{"compound": "AlN (101̄0) bearing one NH₂ on every topmost Al atom and one H on every topmost N atom", "system": "recoil ejection of NH2 from the surface, kick along the outward normal to the group NH2 as a whole, which has 1 N-Al bond to the surface and whose N lies 0.77 Å below the highest atom, 0.93 nm² cell at 0 K, one trajectory after a recoil of 5.448 eV", "method": "r²SCAN molecular dynamics", "maximum atomic displacement in the slab as the NH₂ clears the surface [Å]": 0.75}
{"compound": "surface formed when 6.3 F atoms per nm² are added to clean Ge(100) with p(2×2) dimer buckling", "system": "recoil ejection of GeF from the surface, kick along the outward normal to the group GeF as a whole, which has 3 Ge-Ge bonds to the surface and whose Ge lies 1.64 Å below the highest atom, 1.28 nm² cell at 0 K, one trajectory after a recoil of 6.209 eV", "method": "r²SCAN molecular dynamics", "maximum atomic displacement in the slab as the GeF clears the surface [Å]": 1.38}